Q: What does optB88-vdW//rev-vdW-DF2 give for dissociation of adsorbed AlH2(N(CH3)3) into adsorbed AlH2 and adsorbed N(CH3)3 on Al/Ru-terminated RuAl(110) (remark: the same calculation in rev-vdW-DF2 missed its lab check)?
A: The activation energy from the adsorbed reactant is 1.56 eV.

Task: estimate the RPBE//rev-vdW-DF2 result for the reaction IrCl(CO)3* → IrCl(CO)2* + CO* on Ir(111) precovered with 7.8 Si per nm² (1.03 nm² cell) (remark: a bond is so stretched that an adsorbate may be little more than its pieces; it may split as it lands; the barrier may be far too high, as the path may not begin at the reactant's lowest pose; only an estimate, as no saddle converged).
Answer: activation energy from the adsorbed reactant 0.61 eV

Q: What does optB88-vdW//rev-vdW-DF2 give for the splitting of surface-bound HI into hydrogen and iodine adatoms on the (0001) face of ruthenium already carrying 2.9 PF3 per square nanometer (supercell area of 1.02 nm²) (remark: the same calculation in rev-vdW-DF2 missed its lab check on clean surfaces' barriers; the saddle is mainly another motion than the bond's breaking)?
A: The activation energy from the adsorbed reactant is 0.04 eV and the Ea of the reverse step, with the products adsorbed apart as the reference is 2.12 eV.

Q: What does RPBE//rev-vdW-DF2 give for H abstraction from adsorbed Mo((CH3)3CN)2(N(CH3)2)2, giving Mo(CH3C(CH2)(CH3)N)((CH3)3CN)(N(CH3)2)2* and H*, on Mo(321) at a NH precoverage of 9.0 nm⁻² (supercell area of 1.67 nm²) (remark: the layer rearranges into a higher form than its reference, and a lower one may exist; it may split as it lands; the barrier may be far too high, as the path may not begin at the reactant's lowest pose; the search may have missed a lower arrangement of the layer; the reactant is unbound in this method, so this means little)?
A: The activation energy from the adsorbed reactant is 1.57 eV.

Task: estimate the RPBE//rev-vdW-DF2 result for the reaction Rh(hfac)(CO)2* → Rh(hfac)(CO)* + CO* on Rh(211) precovered with 5.6 NH per nm² (1.78 nm² cell, hfac: hexafluoroacetylacetonate) (remark: the reactant is unbound in this method, so this means little; the top lies below the separated reactants or products).
Answer: activation energy from the adsorbed reactant -0.87 eV

Task: estimate the rev-vdW-DF2 result for the reaction Ni(iPr-amd)2* → Ni(iPr-amd)* + iPr-amd* on Al/Ni-terminated NiAl(110) precovered with 21.9 Ni per nm² (1.64 nm² cell, iPr-amd: N,N'-diisopropylacetamidinate) (remark: this method missed its lab check on clean surfaces' barriers; the barrier may be far too high, as the path may not begin at the reactant's lowest pose; the surface itself rearranges; the program warned about an electronic state).
Answer: activation energy from the adsorbed reactant 0.69 eV and apparent activation energy relative to the gas-phase reactant -3.89 eV

Q: What does RPBE//rev-vdW-DF2 give for the reaction CpH* → (Cp)* + H* on Ni-terminated δ-Ni2Si(100) (axes b < a < c) precovered with 15.3 Si per nm² (1.05 nm² cell)?
A: The activation energy from the adsorbed reactant is 1.13 eV, the apparent activation energy relative to the gas-phase reactant is 0.79 eV and the change in transition-state energy from the clean surface, with both energies relative to the gas is 0.60 eV.

Q: What does optB88-vdW//rev-vdW-DF2 give for the surface reaction CH2NH2(a) → CH2(a) + NH2(a) on NiSi(010) terminated by both Ni and Si atoms (cell with b < a < c) (remark: the same calculation in rev-vdW-DF2 missed its lab check)?
A: The activation energy from the adsorbed reactant is 1.16 eV.